Computed values

Calculations on In4AuCo7 (space group P2/m, No. 10) with MACE-MPA-0 (machine-learned potential) yield a formation energy of 0.19 eV/atom.
Calculations on Hg2SeTe (space group P2, No. 3) with MACE-MPA-0 (machine-learned potential) yield a formation energy of -0.14 eV/atom.
Experiment gives SiC (phase not stated) a formation enthalpy of -65.3 kJ/mol (298 K, marked uncertain). Calculations on SiC (space group P63/mmc) with WC yield a formation energy of 0.47 eV/atom.
With SCAN, we obtain for PtZrGe (space group F-43m, No. 216) a formation energy of -1.32 eV/atom.
With PBEsol, we obtain for TaSiC2 (space group P3m1) a formation energy of 0.01 eV/atom.
With PET-OMAD-S (machine-learned potential), we obtain for Al3Ga2P5 (space group R3m, No. 160) a formation energy of -0.50 eV/atom.
Calculations on Sc6InN7 (space group R-3m) with PBE (remark: doubtful: it includes the strain energy of another functional's geometry) yield a formation energy of -1.80 eV/atom.
Calculations on Ta3MoTe8 (space group P-6m2) with LDA (remark: doubtful: it includes the strain energy of another functional's geometry) yield a formation energy of -0.31 eV/atom.
Calculations on MoSeTe (space group P-6m2, No. 187) with optB88-vdW (remark: doubtful: it includes the strain energy of another functional's geometry) yield a formation energy of -0.44 eV/atom.
Calculations on Zr3NbN4 (space group P-6m2) with RPBE (remark: doubtful: it includes the strain energy of another functional's geometry) yield a formation energy of -1.55 eV/atom.
With PBE, we obtain for Rb2LiFeF6 (space group P-3m1) a formation energy of -2.63 eV/atom.
Calculations on lutetium monoselenide (space group P63mc, No. 186) with PBEsol yield a formation energy of -1.11 eV/atom.
Calculations on AlGaSb2 (space group Cm, No. 8) (Cm-type order, 56% pairs of dissimilar atoms) with SCAN (remark: doubtful: it includes the strain energy of another functional's geometry) yield a formation energy of -0.18 eV/atom.
With SevenNet-0 (machine-learned potential), we obtain for B4N3Sb (space group Amm2, No. 38) (remark: doubtful: it includes the strain energy of another functional's geometry) a formation energy of -0.06 eV/atom.
When AlSb (sphalerite, F-43m) is measured, the formation enthalpy is -12.44 kcal/mol (298 K, extrapolated from 800 K with constant ΔCp, solid-electrolyte emf). With LDA, we obtain for aluminium antimonide (space group P63/mmc, No. 194) a formation energy of -0.01 eV/atom.
Calculations on FeLa2O4 (space group I4/mmm, No. 139) with LDA (remark: doubtful: it includes the strain energy of another functional's geometry) yield a formation energy of -3.05 eV/atom.
Calculations on Al2GaP2As (space group Cm, No. 8) with PBEsol yield a formation energy of -0.47 eV/atom.
Calculations on betaII-trilithium vanadate with BLYP yield a formation energy of -2.61 eV/atom.
Calculations on NiPdFe2B4 (space group Pm, No. 6) with PBE (remark: doubtful: it includes the strain energy of another functional's geometry) yield a formation energy of -0.13 eV/atom.
With SevenNet-l3i5+D3(BJ) (machine-learned potential), we obtain for titanium orthosilicate (space group Cmmm, No. 65) a formation energy of -2.85 eV/atom.
With PBE, we obtain for YGdO3 (space group P3m1, No. 156) a formation energy of -3.49 eV/atom.
Calculations on MgZn5O6 (space group P31m) with PBE yield a formation energy of -1.65 eV/atom.
Calculations on Ni2ZrTiO6 (space group R3) with PBE yield a formation energy of -2.16 eV/atom.
With LDA, we obtain for NbTaC2 (space group P-6, No. 174) a formation energy of -0.10 eV/atom.